Simulation summary

ordered Hg0.25Zn0.75Te (space group I-42m), carriers: both
functional: HSE06 hybrid DFT
Nv*K* for holes (HSE06): 1.1
assured HSE06 complexity factor for holes: 1.1
smallest HSE06 direct gap between the top two valence bands near the band edge: 0.04 eV
larger of the average electron and hole effective masses in HSE06: 0.45 m_e

ZnAlAsSe (space group Pmm2)
functional: HSE06 hybrid DFT
Nv*K* for holes (HSE06): 3.1
mh* in the lightest direction (HSE06): 0.15 m_e
maximum effective mass of holes over all directions with the HSE06 hybrid functional: 5.73 m_e
smallest HSE06 direct gap between the top two valence bands near the band edge: 0.26 eV
assured HSE06 complexity factor for holes: 3.0
assured DOS mass md* for holes from HSE06: 0.77 m_e

rock-salt lanthanum nitride (space group Fm-3m)
functional: HSE06 hybrid DFT
Nv*K* for holes (HSE06): 3.1
mh* in the lightest direction (HSE06): 0.61 m_e
maximum effective mass of holes over all directions with the HSE06 hybrid functional: 0.61 m_e
smallest HSE06 direct gap between the top two valence bands near the band edge: 0.03 eV
assured HSE06 complexity factor for holes: 3.1
assured DOS mass md* for holes from HSE06: 1.30 m_e

lithium hydrosulfide (LiSH) (space group P4/nmm)
functional: HSE06 hybrid DFT
Nv*K* for holes (HSE06): 1.0
mh* in the lightest direction (HSE06): 1.60 m_e
maximum effective mass of holes over all directions with the HSE06 hybrid functional: 2.05 m_e
smallest HSE06 direct gap between the top two valence bands near the band edge: 0.06 eV
assured HSE06 complexity factor for holes: 1.0
assured DOS mass md* for holes from HSE06: 1.74 m_e

BiKCs2F6 (space group Fm-3m)
functional: HSE06 hybrid DFT
Nv*K* for holes (HSE06): 3.0
mh* in the lightest direction (HSE06): 3.33 m_e
maximum effective mass of holes over all directions with the HSE06 hybrid functional: 3.33 m_e
smallest HSE06 direct gap between the top two valence bands near the band edge: 2.58 eV
assured HSE06 complexity factor for holes: 3.0
assured DOS mass md* for holes from HSE06: 6.93 m_e

ZrNH (space group P-62m)
functional: HSE06 hybrid DFT
Nv*K* for holes (HSE06): 1.1
mh* in the lightest direction (HSE06): 0.53 m_e
maximum effective mass of holes over all directions with the HSE06 hybrid functional: 0.70 m_e
smallest HSE06 direct gap between the top two valence bands near the band edge: 0.00 eV
assured HSE06 complexity factor for holes: 1.0
assured DOS mass md* for holes from HSE06: 0.59 m_e

tetragonal thallium fluoride (space group P4/nmm)
functional: HSE06 hybrid DFT
Nv*K* for holes (HSE06): 1.2
mh* in the lightest direction (HSE06): 0.85 m_e
maximum effective mass of holes over all directions with the HSE06 hybrid functional: 2.11 m_e
assured HSE06 complexity factor for holes: 1.2
assured DOS mass md* for holes from HSE06: 1.62 m_e
mean intralayer hole effective mass with the HSE06 hybrid functional: 2.11 m_e

GaLiN (space group P-3m1)
functional: HSE06 hybrid DFT
Nv*K* for holes (HSE06): 8.7
mh* in the lightest direction (HSE06): 0.20 m_e
maximum effective mass of holes over all directions with the HSE06 hybrid functional: 7.80 m_e
smallest HSE06 direct gap between the top two valence bands near the band edge: 0.88 eV
assured HSE06 complexity factor for holes: 7.6
assured DOS mass md* for holes from HSE06: 2.07 m_e